Ga₂MnBr₆Cl₂ (C2/m) | r²SCAN+U+rVV10 | nearest-neighbour bond length d(Ga–Cl) 2.22 angstrom | nearest-neighbour bond length d(Ga–Br) 2.28 angstrom | nearest-neighbour bond length d(Mn–Cl) 2.58 angstrom
Ni8SiP2 (Immm) | r²SCAN | plasma energy ħω_p 3.26 eV | vF,rms 2.84 ×10⁵ m/s | electrical resistivity times electron MFP 14.6 ×10⁻¹⁶ Ω m² | smallest principal plasma frequency 2.62 eV | highest plasma frequency ωp in any direction 3.99 eV | ρ × λ (best axis) 10.3 ×10⁻¹⁶ Ω m²
AgS₂ (Cc) | r²SCAN shifted to the HSE06 gap | computed absorption onset energy minus bandgap 0.15 eV | photon energy hν at the 10 per micron onset of direct absorption 3.04 eV | α_dir(589 nm) 0.00 per μm | ideal solar cell efficiency for a 0.5 μm thick absorber with direct absorption only 8.2 %
CoLiRb₂O₄ (Fddd) | r²SCAN+U | net magnetic moment μ 0.00 μB per atom